Simulation summary

r2SCAN gives SmScO3 [Ibca] a mass per unit volume of 5.74 g/cc and a formation energy ΔEcp relative to the most competing phases of 101 meV atom⁻¹. r2SCAN gives InAlO3 [P63/mmc] a mass per unit volume of 5.80 g/cc, a formation energy ΔEcp relative to the most competing phases of 32 meV atom⁻¹ and an E_coh of 5.45 eV/atom. r2SCAN+U gives Sr15Cu8InIr8O48 [P1] a mass per unit volume of 7.17 g/cc, a formation energy ΔEcp relative to the most competing phases of 22 meV atom⁻¹ and a density of states at the Fermi level of 0.04 per eV per atom. r2SCAN gives Ti3IrO [I4/mcm] a mass per unit volume of 8.70 g/cc, a formation energy ΔEcp relative to the most competing phases of 6 meV atom⁻¹, an E_coh of 6.40 eV/atom and a density of states at the Fermi level of 0.54 per eV per atom. r2SCAN+rVV10 predicts that CuHg2GaSe4 [I-42m] has a mass per unit volume of 7.05 g/cc, a formation energy ΔEcp relative to the most competing phases of 24 meV atom⁻¹ and an E_coh of 2.81 eV/atom. r2SCAN gives Ta6Nb5 [C2/m] a mass per unit volume of 12.99 g/cc, a formation energy ΔEcp relative to the most competing phases of 5 meV atom⁻¹, an E_coh of 7.22 eV/atom and a density of states at the Fermi level of 1.27 per eV per atom. r2SCAN gives BiTeSe [P21/c] a mass per unit volume of 7.11 g/cc, a formation energy ΔEcp relative to the most competing phases of 105 meV atom⁻¹ and an E_coh of 2.57 eV/atom. revTPSS gives Ta15Rh40Ge8 [Cm] a mass per unit volume of 13.45 g/cc and a density of states at the Fermi level of 0.32 per eV per atom.